- Sr$_4$KP$_2$I$_3$ (No. 166): HSE computed band-gap energy 2.48 eV